Simulation summary

We ran r²SCAN+U on K2Cr3SbO8 [C2/m] and found that its net magnetization is 0.00 Bohr magnetons per atom.
When MoNiSi [Cmcm] is calculated with r²SCAN, the net magnetization is 0.00 Bohr magnetons per atom.
When calcium hexafluoroplumbate [R-3] is calculated with r²SCAN+rVV10, the E_form is -2.87 eV/atom.
When KMg4P3 [R-3m] is calculated with HSE, the calculated smallest valence-to-conduction band separation at the same k-point is 2.17 eV.
When K2GeSi [C2/c] is calculated with r²SCAN, the E_form is -0.21 eV/atom.
When YBiS3 [Pnma] is calculated with HSE06+D3, the E_form is -1.45 eV/atom.
Experimentally, HgCr2O4 (Fd-3m) has a density of 7540 kg/m³ (cubic F). When spinel mercury chromite is calculated with r²SCAN, the density is 7.47 g/cm^3, the energy relative to competing phases is 46 meV atom⁻¹ and the cohesive energy Ec is 4.52 eV/atom.
We ran r²SCAN+rVV10 on ThSbTe [P4/nmm] and found that its density is 8.94 g/cm^3, its energy relative to competing phases is -50 meV atom⁻¹, its cohesive energy Ec is 5.14 eV/atom and its D(EF) is 0.41 per eV per atom.